DFT results

wurtzite GaN in P63mc, Mn on Ga's site next to Sc on Ga's site, charge -1, spin 5/2, about Cs symmetry, nucleus: Ga with 4 N at 1.91 to 1.96 Å, 3.21 Å from the atom with the most spin, mean of 4 alike by DD-PBE0 on HSE06 geometries -> ⁶⁹Ga quadrupolar coupling constant CQ -11.1 MHz, integrated spin magnetization in the atom's Voronoi volume 0.009 electrons
gallium aluminum arsenide (Ga7AlAs8) in F-43m, point defect Mo_Ga, chemically ordered alloy, 4a site, 4 As neighbors, mean bond length 2.46 Å by hybrid DFT (HSE06) -> highest stable charge state 1 e, minimum stable charge q_min -1 e
ZrSiO4 in I41/amd, Ta migration by the interstitial mechanism, path: the lowest for long-range travel along one line, charge +2 by DFT (r2SCAN) (remark: the supercell may bias an open shell's anisotropy; not checked against measurements) -> lowest principal value of the migration dipole tensor, P_saddle − ⟨P_ground⟩ with the ground state averaged over its orientations (positive when it dilates the lattice) -9.4 eV, intermediate principal component of the activation elastic dipole, saddle point minus orientation-averaged ground state (positive if it expands the crystal) 1.8 eV, highest principal value of the activation elastic dipole tensor (saddle point minus orientation-averaged ground state, positive for expansion) 7.0 eV
O_i defect in amorphous In-Ga-Zn oxide, cation ratio In:Ga:Zn = 2:1:3, at a site where it rests at charge 0 as a peroxide ion, with O bonded to Zn at 1.98 Å, Zn at 2.06 Å, Zn at 2.07 Å, and O bonded to Zn at 1.92 Å, In at 2.20 Å by DFT (r2SCAN) (remark: a learned potential made the glass; not checked against measurements, and a related check on crystals missed; one site in one model) -> E(0/−2) - E_VBM 0.46 eV
reactant complex (RC) of the protolysis HfCl4(g) + CH3CH2OH(g) → Hf(CH3CH2O)Cl3(g) + HCl(g), S = 0 by ωB97M-V//ωB97X-D3(BJ) (remark: not checked against measurements) -> ΔH(298 K) relative to separated reactants -87.7 kJ/mol
dissociation of adsorbed SiClF into adsorbed SiCl and F on the Co/Si-terminated CoSi2(110) surface by harmonic transition-state theory on r2SCAN+rVV10//rev-vdW-DF2 (remark: the same calculation in rev-vdW-DF2 missed its lab check on barriers) -> log10(kf/s⁻¹) at 200 °C 4.8, log10(kf/s⁻¹) at 300 °C 6.2, log10(kf/s⁻¹) at 400 °C 7.1, log10 of the reverse rate constant in s⁻¹ at 300 °C, per site at unit coverages 2.8
bare AlN(10-10) surface, ordered monolayer of the thiol C10H5F17S (R-SH → RS* + H*, R = 1H,1H,2H,2H-perfluorodecyl, H* on a surface anion), packing density 2.59 molecules/nm², 2 per supercell by optB88-vdW on rev-vdW-DF2 geometries (remark: this kind of calculation missed its lab check; such changes were mostly too negative; a packing with broken molecules is lower, so the layer may not last) -> Φ_coated − Φ_uncoated (step in E_vac at zero band bending) -0.04 eV
Co in P63/mmc, cleavage along a (0001) plane doped with Cr at Co sites, chromium sheet concentration 4.78/nm², equivalent to 1 in every 4 primitive planar cells, neutral supercell, split at an interlayer distance of 1.98 Å by DFT-PBEsol (remark: not checked against measurements) -> change in rigid work of separation per Cr atom relative to the pure crystal 0.22 eV, critical cleavage stress σc for rigid separation 36.5 GPa, change in peak cohesive stress (σ_max − σ_max,pure)/σ_max,pure 0.7 %
Cl in place of Mo at the coincidence heterointerface of tetragonal MoSi2(110) and O-terminated trigonal α-quartz SiO2(0001), 1 solute per 1.59 nm², 9:7 surface unit cell match, twist angle 19°, SiO2 strain 4.4% and 4% by DFT-PBEsol (remark: the same calculation in r2SCAN missed its lab check; an idealized interface, with no sites tried inside the SiO2; the partner has distorted; a lower, rearranged form isn't counted; the conductor would break within itself first; the fracture surfaces are metastable; the bare oxygen-rich face may have a lower form) -> change in ideal work of separation per segregant atom, Rice-Wang thermodynamic model, segregant on the MoSi2 fracture surface (negative if embrittling) -1.17 eV
amorphous In-Zn-O with In:Zn = 2:1, In atom (neighbours O at 2.02, 2.07, 2.10, 2.29 and 2.37 Å; nearest metal Zn at 2.78 Å; 2.72 Å from the defect) at an O vacancy with one H 3.6 Å away (charge 0; as H on metal; the missing O was bonded to 3 In; the metals nearest to the vacant site are In at 2.0 Å, In at 2.0 Å, In at 2.7 Å, In at 3.4 Å and In at 3.5 Å) by HSE06 on r2SCAN geometries (remark: a learned potential made the glass; it may ionize in a larger cell; this form is never the stable one in HSE06) -> atomic s spin population ρs in the PAW sphere -0.001 electrons, α minus β p-electron population in the atom's PAW sphere 0.002 electrons, d spin density integrated over the atom's PAW sphere 0.004 electrons
monoclinic ZrO2 in P21/c, Ge on Zr's site next to Sc on Zr's site, charge 0, spin 1/2, about C1 symmetry by DD-PBE0 on HSE06 geometries (remark: a lower, rearranged state exists) -> total spin population on the Ge atoms -0.01 electrons, total spin population on the O atoms 1.03 electrons, total spin population on the Sc atoms 0.00 electrons, total spin population on the Zr atoms -0.02 electrons
amorphous In-Ga-Zn oxide (In:Ga:Zn = 2:1:1), O atom (bonded to 2 In and 1 Ga; 3.75 Å from the defect) at interstitial H (charge -1; as a hydroxyl; nearest metals Zn at 2.6 Å, Ga at 2.7 Å, In at 2.7 Å, In at 2.7 Å and Zn at 3.1 Å) by LAK on r2SCAN geometries (remark: such values missed their lab check; a learned potential made the glass; it may ionize in a larger cell; metals trap two of the electrons, and in HSE06 such forms are almost never as stable as charge +1) -> ¹⁷O quadrupole coupling constant (C_Q) 4.51 MHz
clean amorphous HfO2 after replacing O with 2 F at 10.0 nm⁻², recoil ejection of HfF from the surface, HfF (bridging ligands included) given a 21.07 eV kick normal to and out of the surface, 5 Hf-O, 2 Hf-F and 1 F-Hf bonds to the surface, Hf lying 3.97 Å below the top atom, 1.19 nm² lateral cell, 0 K, one MD run by r2SCAN molecular dynamics (remark: may be off, as the trajectory didn't conserve energy well; a learned potential made the glass) -> PE gain (t = 13.11 fs) 2.39 eV, PE gain (t = 23.89 fs) 4.41 eV, PE gain (t = 38.15 fs) 6.34 eV, PE gain (t = 53.73 fs) 7.50 eV, PE gain (t = 71.16 fs) 8.82 eV, PE gain (t = 87.93 fs) 9.57 eV
Si(100)-(2×1) surface made up of H–Si–Si–OH dimers with all OH groups on one side of the row, band of the torsion of OH bonded to Si (one mode per cell) at the reacting site before the step O-H* + O-MoO2Cl* → (O)2MoO2* + HCl (earlier: MoO2Cl2 binds at O-H and loses Cl as HCl), supercell cross-section 1.2 nm² by rev-vdW-DF2 -> harmonic normal-mode frequency 555 cm^-1
the third transition state in the aqueous cleavage of the Si-Ge bond of Si(OH)3-GeH3 (a cluster model of SiGe) by HF with H3O⁺, 3 further explicit waters, etchant at 1 mol/L, its parts already together, associative path; at this point: 2 H transfers by B3LYP-D4/C-PCM -> r(Si–Ge_leaving) 4.058 Å, magnitude of the imaginary wavenumber 719 cm^-1
cubic diamond (C), Mg_C–Sn_C center, charge -1, spin 1/2, about C1 symmetry, nucleus: C with 3 C at 1.49 to 1.53 Å and 1 Mg at 2.00 Å, 2.14 Å from the atom with the most spin by r2SCAN on HSE06 geometries -> integrated spin magnetization in the atom's Voronoi volume 0.291 electrons
Si at the coherent Cu(111)/bilayer h-BN interface, 1 solute per 0.66 nm², 1:1 surface unit cell match, twist angle 0°, BN strain 0.7% and 0.7% by r2SCAN+rVV10 (remark: not checked against measurements; an idealized interface, with no sites tried inside the BN; includes a transfer of charge that parted faces wouldn't have) -> solute free-surface segregation energy, BN fracture surface vs bulk Cu substitutional site (negative if favourable) 4.45 eV
cristobalite-like GeSe2 in I-42d, point defect Au_Ge by r2SCAN+rVV10 -> dNN(Au–Se) at q = -1 2.50 Å, off-centre displacement of the Au atom at charge -1 0.04 Å, dNN(Au–Se) at q = -2 2.53 Å, off-centre displacement of the Au atom at charge -2 0.09 Å, dNN(Au–Se) at q = -3 2.45 Å, off-centre displacement of the Au atom at charge -3 0.81 Å
AlH(CH3) adsorbed on Al/Sc-terminated Al3Sc(111) precovered with 2.5 Me-amd per nm², 2.03 nm² cell, Me-amd: N,N'-dimethylacetamidinate by RPBE//rev-vdW-DF2 (remark: the same calculation in rev-vdW-DF2 missed its lab check on clean surfaces; an adsorbed state may be short-lived; the clean surface's cell may differ in width) -> change in adsorption energy relative to the clean surface (positive = weaker binding) 0.50 eV
CoCl2* → CoCl* + Cl* on Si-precovered Co/Si-terminated CoSi(100) (13.7 Si/nm²), cell cross-section 1.17 nm^2 by harmonic transition-state theory on rev-vdW-DF2 (remark: this method missed its lab check on clean surfaces' barriers; the saddle has no imaginary mode on a rigid slab) -> log₁₀ of the surface reaction probability per collision from the gas phase at 300 °C 0.0
solid Ru(C11H19Si)2 (C11H19Si has SMILES CC1(C)C=C[C-]([Si](C)(C)C)C=C1), hypothetical molecular crystal isostructural with its iron counterpart, space group P21/c, 8 formula units per primitive cell by r2SCAN+rVV10//rev-vdW-DF2 (remark: the same calculation in rev-vdW-DF2 missed its lab check on differences between like compounds) -> magnitude of the static lattice energy (vibrations neglected) 118.8 kJ/mol, Δ_subH at 298 K (approximated by static Δ_subE − 2RT) 113.9 kJ/mol
zinc-blende ZnTe, point defect H_Te, BTE-RTA, T = 300 K, n_def = 1 × 10^20 cm^-3, charge q = +1, H relaxed into a vacancy–H_i-like complex, phonon–electron scattering omitted by HSE06 (partly with r2SCAN force constants) + T-matrix and Boltzmann transport (remark: the same calculation in r2SCAN missed its lab check on dopants that give free carriers; the defect's scattering is probably a little low) -> phonon frequency at 50% thermal conductivity accumulation 0.84 THz, cutoff phonon mean free path for 50% accumulation of κ_lat 180 nm
α-cristobalite SiO2(101) with 4.9 single silanols per nm², band of the C-C stretch of CH bonded to two C and Ru (mixed with the skeletal bend at CH bonded to two C and Ru; bend of CH bonded to two C and Ru; the lower in wavenumber of 2 such; one mode per cell) at the reacting site after the step Ru(chd)(CO)3 → Ru(chd)(CO)2* + CO (chd = 1,3-cyclohexadiene), 1.6 nm² cell by rev-vdW-DF2 (remark: not checked against measurements; the product may have lower forms) -> surface-normal component of the infrared intensity per cell 0.9 km/mol
Si2H6(ads) → SiH3SiH2(ads) + H(ads) on Mo3Si(110) (Si termination, Cl precoverage 8.9 nm⁻²), cell cross-section 1.35 nm^2 by rev-vdW-DF2 (remark: this method missed its lab check on clean surfaces' barriers; the layer rearranges into a higher form than its reference, and a lower one may exist; no saddle, and the path may rise further) -> E_max(proposed path) − E(separately adsorbed products) 0.46 eV, highest energy on the proposed pathway, relative to the vapor-phase reactant 0.76 eV